With DFT-HSE06, we obtain for Pd₂Ir₇ (P-31m) an average volume per atom of 14.1 Å^3/atom. Calculations on P4S9 (P21/c) (+2% uniaxial strain along [100], other dimensions held) with r2SCAN+D4 (remark: doubtful) yield a hole conductivity effective mass (directional harmonic mean) of 3.125 m_0. Calculations on Ag4SiGeSe2Te4 (Cm) with DFT-r2SCAN yield a formation energy per atom of -0.14 eV/atom. With DFT-HSE06, we obtain for GaTa₂C (P6₃/mmc) (at 15 GPa) an average DOS within approximately ±0.2 eV of the Fermi level of 0.276 states/eV per atom. With PET-OMat-S (machine-learned potential), we obtain for BiYLa₂Te₂ (Imm2) a Voigt–Reuss–Hill shear modulus of 22.46 GPa, a Hill Young's modulus EH of 59.18 GPa, a Hill-averaged Poisson ratio of 0.318, an aggregate compressional wave velocity VP of 3.497 km/s, a speed of sound (shear waves, polycrystal) of 1.807 km/s and a Debye temperature derived from elastic moduli of 186.9 K. With M08-HX, we obtain for Sr₂TeSe₂ (I4/mmm) a calculated band gap Eg of 3.83 eV. Calculations on Pd₂Co₃ (P4/mmm) with DFT-PBEsol yield a speed of sound (shear waves, polycrystal) of 3.096 km/s and a Debye temperature derived from elastic moduli of 446.4 K. Calculations on YbFe2Ge2 (I4/mmm) (no spin) with r2SCAN-L yield an average DOS within approximately ±0.4 eV of the Fermi level of 1.117 states/eV per atom and a ΔE relative to the FM-initialized calculation of 289.9 meV per Fe atom. With PBEsol+DMFT, we obtain for MnRuLaSi₂ (I-4m2) a largest long-lived d-shell local moment in the paramagnetic state of 2.482 Bohr magnetons and a largest equal-time local magnetic moment of any d shell of 2.918 Bohr magnetons. With DFT-PBEsol, we obtain for a freestanding sheet of Sn₂HfSe₆ an E_vac − E_VBM of 5.82 eV. Calculations on In₂NaAgS₄ (I-42m) with PET-OMat-S (machine-learned potential) (remark: without LO-TO splitting) yield a highest phonon wavenumber at q = 0 (without LO–TO splitting) of 294 cm^-1. Calculations on In₂CaSb (P4/mmm) with DFT (LDA) yield an average DOS within approximately ±0.2 eV of the Fermi level of 0.434 states/eV per atom. Calculations on CuCo₂Ca₂O₅ (Amm2) with DFT-HSE06 (remark: doubtful: the cells may be in different spin or electronic states, so their differences needn't come from the stated change) yield a total magnetic moment per atom of 0.30 μB per atom. With DFT-HSE06, we obtain for CrPd2Ag (P4/mmm) a calculated band gap Eg of 0.00 eV. Calculations on ordered LaTa₀.₅Nb₀.₅O₄ (P2) (+1.5% [100]/[010] shear strain) with GW (G0W0 from r2SCAN) yield a calculated band gap Eg of 5.39 eV. With r2SCAN+rVV10, we obtain for Zn₅Pb₂S₇ (R3m) (remark: doubtful) a hole conductivity effective mass (directional harmonic mean) of 0.553 m_0. Calculations on cubic SnK₂Cl₆ with DFT-r2SCAN (remark: doubtful) yield a hole conductivity effective mass (directional harmonic mean) of 1.441 m_0. With SOGGA, we obtain for RhIrCaO₆ (P-31m) (at the lattice parameters of SrIrRhO₆) an average DOS within approximately ±0.4 eV of the Fermi level of 0.740 states/eV per atom, a spin polarization around the Fermi energy of 5.46 % and a maximum site-projected spin moment of 0.691 Bohr magnetons. Calculations on C15 Cr₂Ti with DFT-PBEsol (remark: doubtful: the k-mesh, or the interpolation on it, may be too coarse) yield an average DOS within approximately ±0.2 eV of the Fermi level of 0.550 states/eV per atom. Calculations on NiKO₆I (P312) with mTASK (remark: doubtful) yield a hole conductivity effective mass (directional harmonic mean) of 4.534 m_0. Calculations on V₂ZrC₂ (Immm) with MACE-MPA-0 (machine-learned potential) yield a Voigt–Reuss–Hill shear modulus of 111.9 GPa, a Hill Young's modulus EH of 278.9 GPa, a Hill-averaged Poisson ratio of 0.246, an aggregate compressional wave velocity VP of 7.516 km/s, a speed of sound (shear waves, polycrystal) of 4.363 km/s and a Debye temperature derived from elastic moduli of 625.0 K. With PET-MAD-S 1.6 (machine-learned potential), we obtain for Al₃B₂Sb₃As₂ (R3m) a lowest optical phonon frequency at Γ (imaginary shown as negative) of 42.02 cm^-1. With AM05, we obtain for In₄As₃ (R-3m) (at 4 GPa) an average DOS within approximately ±0.2 eV of the Fermi level of 0.438 states/eV per atom. With MACE-MPA-0 (machine-learned potential), we obtain for Ti2AuAg (I4/mmm) a lowest optical phonon frequency at Γ (imaginary shown as negative) of 93.65 cm^-1. With MACE-MPA-0 (machine-learned potential), we obtain for Bi₆Sn₃Ce₂La (C2/m) (uniaxial strain ∥ [010]: +2%) an average volume per atom of 29.7 Å^3/atom. Calculations on RuW (Pm-3m) with DFT-PBEsol yield a total magnetic moment per atom of 0.27 μB per atom. Calculations on ZrTe (Fm-3m) with DFT-r2SCAN yield a formation energy per atom of -0.61 eV/atom. Calculations on CH7N7O4 (Pc) with r2SCAN+D3(BJ) (remark: doubtful) yield a me* of 6.59 m_0. With DFT-PBEsol, we obtain for NiCo₂Fe (P4/mmm) a formation energy per atom of -0.02 eV/atom. With r2SCAN+D3(BJ), we obtain for Mo₂PtSe₄Te₂ (P-6m2) a density of 7.825 g/cm^3, an average distance from each atom to its closest neighbor of 2.603 Å, a lattice parameter a of 3.370 Å, a lattice constant c of 20.68 Å and a mean Pt-site bond distance (CN = 6) of 2.725 Å. With PET-OMat-S (machine-learned potential), we obtain for NbSc₂Sb (P4/mmm) a lowest optical phonon frequency at Γ (imaginary shown as negative) of 124.5 cm^-1. Calculations on La2PdZnP2O2 (P-4m2) with DFT-HSE06 yield an average DOS within approximately ±0.2 eV of the Fermi level of 0.324 states/eV per atom.